DFT results

An In atom (bonded to 4 O and 1 H; to 6 O without the defect; 1.98 Å from the defect) at an O vacancy holding one H (charge -1; as H on metal; the missing O was bonded to 2 In, 1 Ga and 1 Zn; nearest metals Zn at 1.8 Å, In at 1.8 Å, Ga at 1.9 Å, In at 2.7 Å and Ga at 3.3 Å) in amorphous InGaZnO4 (cooled at 270 K/ps) was studied in DFT (r2SCAN) (remark: such values missed their lab check, which had only other elements; a learned potential made the glass; it may ionize in a larger cell; metals trap two of the electrons, and in HSE06 such forms are almost never as stable as charge +1; includes a lasting rearrangement of the glass), where its ¹¹⁵In C_Q equals 144 MHz and its asymmetry parameter η of the electric field gradient tensor equals 0.83. Within PBE0-D3(BJ)//ωB97X-D3(BJ), the gas-phase dissociative electron attachment e⁻ + AlMe2I → AlMeI + CH3⁻ (remark: not checked against measurements) is found to have a reaction threshold energy from thermochemistry at 0 K of 3.41 eV. Within r²SCAN on HSE06 geometries, a Zn dopant on an In site (ZnIn) in bixbyite In2O3 (Ia-3, No. 206) (charge 0, spin 1/2, on the In site with 6 O at a mean 2.19 Å, about C2 symmetry, nucleus: In with 6 O at 2.17 to 2.22 Å, 4.69 Å from the atom with the most spin, mean of 2 alike) (remark: a lower, rearranged state exists) is found to have a ¹¹⁵In nuclear quadrupole coupling constant of 146 MHz and a net spin within the atom's Voronoi cell of 0.000 electrons. Within hybrid DFT (HSE06), a threefold-coordinated As with a dangling bond (bonded to one Al, one Ga and one In) near the interface of Al2O3 on As-terminated (001) In0.5Ga0.5As (1.1 Å into the In0.5Ga0.5As from interface 1, the upper As-terminated (001) face of In0.5Ga0.5As against Al2O3, total charge -1, reaction: As-H + H in a bond of the channel → bare As + H2) (remark: one path at one site in one model; the bonds that change differ from those named; the H2 is bound to the site; the end is hardly a minimum; not checked against measurements) is found to have a reverse energy barrier of 0.02 eV and a reaction energy, ΔE of 1.13 eV. The reaction MoCl4* + H2 → MoHCl3* + HCl on amorphous Si3N4 slab with NH2 and NH densities of 4.3 and 4.3 nm⁻² bearing the N-MoCl4* species left when MoCl5 reacts with N-H* and gives off HCl (1.16 nm² cell) was studied in rev-vdW-DF2//r²SCAN+rVV10 (remark: not checked against measurements; its edge-sharing tetrahedra may be unusually reactive; one patch of a glass that a learned potential made; the adsorbed by-product has given its proton to another atom; the precursor's own reaction is doubtful; the slab has a lower form), where its reaction energy to the adsorbed products, relative to the separated reactants equals 0.61 eV and its energy cost of desorbing the volatile by-product equals 0.34 eV. hydrogen interstitial close to the amorphous HfO2/amorphous InGaZnO4 interface (0.3 Å into the amorphous HfO2 from interface 1, bonded to 1 O at charge +1, bonded to 1 In + 1 Zn at charge -1) was studied in hybrid DFT (HSE06) (remark: one site in one model; its depth differs with its charge), where its net spin magnetic moment in charge state -1 equals 0.00 Bohr magnetons, its nearest-neighbor distance of the H atom, to Zn, charge state -1 equals 1.743 angstrom and its IAO atomic charge of H for the defect in charge state -1 equals -0.33 e. Within LAK on r²SCAN geometries, an In atom (bonded to 6 O at 2.11 to 2.47 Å) in amorphous In-Ga-Zn-O (In:Ga:Zn = 2:1:1) (defect-free, quenched sample 3) (remark: such values missed their lab check, which had only other elements; a learned potential made the glass) is found to have a ¹¹⁵In C_Q of -92 MHz. A free-standing 1.1 nm thick (100) film of Mo (Im-3m) (7 atomic layers, with 10.1 H atoms/nm² adsorbed in an ordered layer on the top face, 300 K, current along [001], by projection on atomic spheres) was studied in DFT (r2SCAN), where its fraction of the ballistic conductance carried by layer 6 from the top equals 7.1 % and its fraction of the ballistic conductance carried by layer 7 from the top equals 32.0 %. Within CCSD(T)//ωB97X-D3(BJ), the gas-phase dissociative ionization e⁻ + AlMe3 → AlMe2 + CH3⁺ + 2 e⁻ (remark: not checked against measurements) is found to have a reaction threshold energy from thermochemistry at 0 K of 13.35 eV. The reaction O-H* + Ru(tmm)(CO)3 → O-Ru(CO)3(tmm·H)* (Ru(tmm)(CO)3 = tricarbonyl(trimethylenemethane)ruthenium) at a full inhibitor layer of acetylacetone (enol) (bound by Hacac + OH* → C5H7O2* + H2O; 3.6 per nm²) on amorphous Al2O3 surface bearing 7.2 OH groups per nm² (1.11 nm² cell, gas at 10 Pa) was studied in transition-state theory on HSE06-D3(BJ)//r²SCAN+rVV10 (remark: not checked against measurements; a higher saddle may lie on the way; a surface atom is drawn up, over an unknown barrier; an unconfirmed saddle; one patch of a glass that a learned potential made; the product can fall back, so it assumes a further step that takes 1 s; the slab has a lower form; with estimated vibrations), where its log10 of the site-normalized net reaction rate in s⁻¹ at 150 °C, with competing channels neglected equals -38.0, its log10 of the site-normalized net reaction rate in s⁻¹ at 250 °C, with competing channels neglected equals -33.5 and its log10 of the site-normalized net reaction rate in s⁻¹ at 350 °C, with competing channels neglected equals -30.4. The ligand transfer F* + B(CH3)3 → CH3* + BF(CH3)2, which hands CH3 to a top Hf atom (originally bonded to 6 F) on (100) facet of HfF4 (1.52 nm² cell) was studied in rev-vdW-DF2//r²SCAN+rVV10 (remark: not checked against measurements), where its adsorption energy of the unreacted molecule (negative = exothermic) equals -0.24 eV, its ΔE_rxn (separated reactants → separated products) equals 0.73 eV, its reaction energy with products still adsorbed, relative to the separated reactants equals 0.12 eV and its energy of the desorbed gaseous product relative to its adsorbed state equals 0.61 eV. Within r²SCAN+rVV10, the reaction Hf-O + HCl → Hf-Cl + H-O of one molecule with one Hf-O bond in a-HfO2 (at one 1.92 Å bond picked for a low transition state and for a low product, with the attacked Hf bonded to 7 O, and the leaving O to 2 Hf at an angle of 113° to the bond) (remark: a learned potential made the glass; other bonds change too; the molecule falls apart with no barrier; the attacked bond doesn't fully break) is found to have a zero-point energy correction to the reaction energy (relative to the free gas and the empty glass) of 0.16 eV. Within DFT (r2SCAN), hexagonal SiC (P63mc, No. 186) (4H polytype, in hydrostatic tension) is found to have a dilatation (V − V_0)/V_0 at mean linear strain ε_m = 12% of 40.5 %, a dilatation (V − V_0)/V_0 at mean linear strain ε_m = 14% of 48.2 %, a dilatation (V − V_0)/V_0 at mean linear strain ε_m = 16% of 56.1 % and a dilatation (V − V_0)/V_0 at mean linear strain ε_m = 18% of 64.3 %. solid In3(C2H6Sb)3(Me)6 (C2H6Sb has SMILES [CH3][Sb-][CH3]) (molecular crystal, space group P21/c, 4 formula units per primitive cell) was studied in r²SCAN-D4//rev-vdW-DF2 (remark: the same calculation in rev-vdW-DF2 missed its lab check on differences between like compounds; melting and decomposition are ignored; this method overstates metal-organics' vapor pressures, on average over tenfold; a very soft mode may overstate the entropy and pressure), where its log10 VP (Pa, 25 °C) equals -1.6, its log10 VP (Pa, 50 °C) equals 0.3, its log10 VP (Pa, 100 °C) equals 3.4, its log10 VP (Pa, 150 °C) equals 5.7 and its T_sub at a vapor pressure of 1 Torr equals 351 K. Within ωB97M-V//ωB97X-D3(BJ), the gas-phase dissociative electron attachment e⁻ + SnCl(OH)2 → SnCl(OH)⁻ + OH (remark: not checked against measurements) is found to have a reaction threshold energy from thermochemistry at 0 K of 0.69 eV. Within hybrid DFT (HSE06), interstitial H in wurtzite AlN (P63mc) (net spin 0 μB at charge +1 and 1 μB at charge 0, in a metastable form at charge +1) (remark: one charge is never the lowest (negative U)) is found to have an E(0/+) - E_VBM of 3.94 eV and an E_CBM - E(0/+) of 1.66 eV. pseudomorphic Ni on Ir(110) was studied in DFT-PBEsol (remark: the same calculation in r2SCAN+rVV10 missed its lab check on wetting), where its energy per atom to add ML 1, referenced to strain-free bulk metal (negative if wetting) equals -0.41 eV, its energy per atom to add ML 2, referenced to strain-free bulk metal equals 0.22 eV, its change in surface free energy from the first ML at 0 K, with the metal chemical potential set to the bulk metal equals -0.64 J m⁻², its −E_ads per atom for the first monolayer, relative to free atoms (positive = bound) equals 5.87 eV and its energy per atom to bury the first monolayer beneath the top substrate layer equals 0.69 eV. gas-phase negative ion formation via e⁻ + MoOCl(NH2) → MoCl(NH2)⁻ + O was studied in B2GP-PLYP-D3(BJ)//ωB97X-D3(BJ) (remark: not checked against measurements; a ground state's spin is unsure), where its reaction threshold energy from thermochemistry at 0 K equals 5.60 eV. Within DFT (r2SCAN), Ta (Im-3m) (in hydrostatic tension) (remark: not checked against measurements; approximate; only a few wavevectors were tested) is found to have a Cauchy stress at the first lattice instability (soft-phonon type) of 26.2 GPa and a mean linear engineering strain at the first instability of 6.2 %. Si(GeH3)2(SiH3)-H + HF2⁻ (aqueous Si-H cleavage, SiGe cluster model) (3 further explicit waters, etchant at 1 mol/L, associative path) was studied in ωB97M-V/C-PCM//B3LYP-D4 (remark: this method missed its lab check), where its G(reactant complex) − G(separated reactants) at 25 °C equals 44.2 kJ/mol, its relative Gibbs free energy of TS1 (Si-F bond forming and 2 H transfers, 25 °C, separated reactants set to zero) equals 65.4 kJ/mol, its Gibbs free energy of the intermediate (adduct) relative to the separated reactants at 25 °C equals 56.1 kJ/mol, its ΔG(TS2, Si–H cleavage + H transfer) vs. separated reactants at 25 °C equals 89.9 kJ/mol and its ΔG(separated reactants → product complex) at 25 °C equals -36.1 kJ/mol. Within harmonic transition-state theory on optB88-vdW//rev-vdW-DF2, surface decomposition of SiCl2* to SiCl* + Cl* on the Si termination of CoSi2(111) (remark: the same calculation in rev-vdW-DF2 missed its lab check on barriers) is found to have a log10 of the forward rate constant in s⁻¹ at 200 °C of 5.2, a log10 of the forward rate constant in s⁻¹ at 300 °C of 6.5, a log10 of the forward rate constant in s⁻¹ at 400 °C of 7.5, a lg(k_rev/s⁻¹) at 300 °C, site-normalised, unit coverages of 8.5 and a log10 of the reactive sticking coefficient at 300 °C of 0.0. Within DFT (r2SCAN), an O atom (bonded to 2 Ga and 1 Zn; 3.90 Å from the defect) at interstitial H (charge +1; as a hydroxyl; nearest metals Zn at 2.4 Å, Zn at 2.4 Å, Zn at 2.5 Å, Ga at 2.6 Å and Ga at 2.7 Å) in amorphous Ga-Zn oxide (Ga:Zn = 1:1) (remark: such values missed their lab check; a learned potential made the glass; includes a lasting rearrangement of the glass) is found to have a C_Q(¹⁷O) of 5.57 MHz and an asymmetry parameter η of the electric field gradient tensor of 0.48. The band of the bend of SiH bonded to two Ge and Si (mixed with the bend of SiH bonded to three Ge; 5 modes per cell) on Si0.5Ge0.5(100)-(2×1):H (one H bonded to each dimer atom) (1.2 nm² cell) was studied in r²SCAN+rVV10 (remark: one random arrangement of the alloy), where its participation of the named motion in the band equals 65 %. thermal ALD of RuSi on Ru/Si-terminated CsCl-type RuSi(110) from Ru(chd)(CO)3, then SiHCl3, then H2 (doses: 10 Pa for 2 s then 100 Pa for 10 s then 100 Pa for 10 s, with 5 s purges, chd: 1,3-cyclohexadiene) was studied in a mean-field microkinetic model on rev-vdW-DF2 (worse than guessing on published processes) (remark: this model missed its lab check; growth from the precursor alone may be false; the model has no sink for the precursor's carbon, so any that stays limits growth; no sign that the precursor is stable; some by-products' volatility is assumed; the precursor may go on decomposing, so the real window may end far lower; the film may be impure; a dose's limit may be the assumed depth at some temperatures), where its maximum ALD window temperature in a 50–400 °C scan equals 400 °C. (Mg, Si)-codoped w-GaN with Mg on 16.7% and Si on 16.7% of cation sites ((0001) film at +2% biaxial strain, one quasi-random Ga32Mg8Si8N48 cell) was studied in DFT (LDA) (remark: the same calculation in r2SCAN+rVV10 missed its lab check), where its high-frequency dielectric constant perpendicular to the c axis equals 5.46 and its out-of-plane optical dielectric constant (parallel to c) equals 5.53. the appearance of I⁺ from gaseous IrI(CO)3 under electron impact (co-products: Ir(CO)3 + 2 e⁻) was studied in r²SCAN-D4//ωB97X-D3(BJ) (remark: not checked against measurements; includes a large, rough spin-orbit shift), where its reaction threshold energy from thermochemistry at 0 K equals 13.30 eV. Within r²SCAN+rVV10, Mo_3 on unpassivated Si(100) p(2×2) (buckled-dimer reconstruction) (unreacted with the surface) (remark: this method missed its lab check; an atom lies within the surface; may include a change of the surface itself; rests on an intact structure that is metastable against reacting with the surface; the flat form isn't level) is found to have an energy of the heaped or upright form less the flat-lying form of -0.07 eV. a free-standing (011) slab of nonpolar orthorhombic (Pbcn) ZrO2 with 3 cation layers (indexed on a 5.0 × 5.6 × 5.2 Å cell, bare) was studied in HSE06 on r²SCAN+rVV10 geometries (remark: not checked against measurements), where its total energy of the corresponding bulk phase relative to the bulk m-phase (P21/c) equals 112.1 meV per cation. The reaction Si-F + NH3 → Si-NH2 + HF of one molecule with one Si-F bond in fluorosilicate glass (SiOF) with 7 atomic percent fluorine (model composition Si36F8O68) (at one 1.58 Å bond picked as typical, with the attacked Si bonded to F at 1.58, O at 1.60, O at 1.61 and O at 1.61 Å, and the leaving F to 1 Si) was studied in PBE0-D3(BJ) on r²SCAN+rVV10 geometries (remark: the same calculation in r2SCAN+rVV10 missed its lab check on reaction energies; the glass is a bond-switching model), where its reaction energy (relative to the gas-phase molecule and pristine glass, by-product in the gas phase, negative if exothermic) equals 0.69 eV. Within HSE06 + Boltzmann transport with a constant mean free path, NiRhP (P4/nmm) (r2SCAN structure) (remark: not checked against measurements) is found to have an orbital contribution to the transverse MR ratio (3-axis avg., B·λ = 100 T·nm) of 0.94 %, an orbital contribution to the transverse MR ratio (3-axis avg., B·λ = 1000 T·nm) of 39 %, an orbital Δρ/ρ (B ∥ I, three-axis average, Bℓ = 100 T nm) of 0.73 % and an orbital Δρ/ρ (B ∥ I, three-axis average, Bℓ = 1000 T nm) of 22 %. Within rev-vdW-DF2, *SiHCl → *SiCl + *H over Rh(111) (remark: the saddle is mainly another motion than the bond's breaking) is found to have a transition-state Si–H bond length for the bond being broken of 1.52 angstrom, a TS imaginary mode frequency with a frozen slab (absolute value) of 54 cm^-1, a net atomic Bader charges summed over the adsorbate in the transition state of 0.54 e and a zero-point energy correction to the forward activation energy of -0.02 eV. Within r²SCAN ΔSCF on HSE06 geometries, a Si atom (bonded to 3 C at 1.88 to 1.97 Å and 1 Si at 2.44 Å; 1.9 Å from the defect's centre; 2.4 Å into the 4H-SiC from the interface) at a C vacancy (charge -2; 3.8 Å into the 4H-SiC from the interface) in a stack of SiO2 film on (11-20)-oriented 4H-SiC (remark: atoms' shifts narrowly missed their lab check; one small model of the interface; the frozen core made Si's shifts 12% too large in test molecules) is found to have a Si 2p core-level shift (CLS) referenced to the average binding energy inside the 4H-SiC with the defect absent of -1.83 eV.